First-principles data

At the optB88-vdW level, Re replacing Pt (next to 3 Pt and 3 Te) in mitrofanovite Pt$_3$Te$_4$ (1 in 12) shows a density of states N(E) averaged over approximately E$_F$ ± 0.4 eV of 0.377 states/eV per atom.

At the HSE06 level, Y$_6$CoBr$_{10}$(010) (P$\bar{1}$) (8.0 Å film) shows a conduction band minimum below the vacuum level of 3.34 eV.

At the PET-OMat-S (machine-learned potential) level, a neutral Ta-on-Ti antisite (site 3 of 3) in Ti$_3$TaWC$_5$ (R3m) (40-atom cell, from the pure elements) shows a ΔE$_f$ of 0.72 eV.

At the HSE12s level, a neutral H interstitial defect in TiNb$_2$WAl$_{12}$ (Cmm2) (48-atom cell) shows a density of states N(E) averaged over approximately E$_F$ ± 0.4 eV of 0.136 states/eV per atom.

According to LDA, Mg$_6$Y$_2$Zr (P6/mmm) has a density of states N(E) averaged over approximately E$_F$ ± 0.4 eV of 0.801 states/eV per atom.

According to LDA, ZrBi(001) (P2$_1$3) (8.6 Å film) has a density of states N(E) averaged over approximately E$_F$ ± 0.4 eV of 0.725 states/eV per atom.

At the LDA level, Cd$_2$Zn$_2$S$_3$Se(11$\bar{2}$0) (R3m) (10.0 Å film) shows a conduction band minimum below the vacuum level of 4.17 eV.

According to PET-OMat-S (machine-learned potential), CoNi$_3$Cu$_2$ (P$\bar{3}$m1) has a c$_{44}$ of 63.92 GPa, a ν$_{VRH}$ of 0.309, a polycrystalline longitudinal sound velocity of 5.579 km s⁻¹, a transverse wave speed c$_T$ in a polycrystalline solid of 2.933 km s⁻¹ and a Debye temperature Θ$_D$ from the average sound velocity of 437.6 K.